Computed values

| Compound | Space group | System | Method | Remark | Result |
|---|---|---|---|---|---|
| monoclinic Au₇Pd₅Ba | C2, monoclinic | neutral Au vacancy (next to 7 Au, 1 Ba and 6 Pd), simulation box of 26 atoms | HISS | - | density of states within about 0.4 eV of the Fermi energy 0.289 states/eV per atom |
| tetragonal Ga₂In₂BAs₅ | I4̄m2, tetragonal | (100) surface, 5.9-Å-thick slab | HISS | doubtful: the gap is so narrow that the bands may be crossed or inverted | calculated direct band gap 0.411 eV |
| orthorhombic Al₈Pt₄MoTaTi₂ | Fmm2, orthorhombic | - | DFT (r2SCAN) | - | mean Ta–neighbor distance (12 nearest neighbors) 2.801 Å |
| monoclinic AlHgAg₂Sc₄ | C2/m, monoclinic | - | HSE12 | - | density of states within about 0.4 eV of the Fermi energy 0.457 states/eV per atom |
| TaMnFeSn | F-43m | - | hybrid DFT (HSE06) | - | calculated direct band gap 2.018 eV |
| ScPt2Si | Cmcm | (010) surface, 14.6 Å film | PET-OMat-S (machine-learned potential) | - | specific surface energy 1.73 J/m^2 |
| WC-type ZrTe | - | substitutional Ca impurity at the Zr site, 12.5% Ca-doped | DFT (PBEsol) | - | density of states within about 0.4 eV of the Fermi energy 0.581 states/eV per atom |
| orthorhombic RuB₂ | - | substitutional Ge impurity at the Ru site, site fraction 1/8 | MS1 | - | density of states within about 0.4 eV of the Fermi energy 0.259 states/eV per atom |
| ScIn2N3 | Immm | (010) surface, 11.6 Å film | DFT-LDA | - | ionization potential 4.50 eV |
| monoclinic HfS₂Br₂ | C2/m, monoclinic | freestanding sheet, 1-layer | rev-vdW-DF2 | - | EA 4.44 eV |
| trigonal ZnHg₂CdS₄ | P3m1, trigonal | (112̄0) surface, 6.1-Å-thick slab | HSEsol | - | calculated direct band gap 2.420 eV |
| rhombohedral Tl₂YNaCl₆ | R3̄, rhombohedral | (101̄0) surface, 8.7-Å-thick slab | rVV10 | doubtful: it includes the strain energy of another functional's geometry | specific surface energy 0.39 J/m^2 |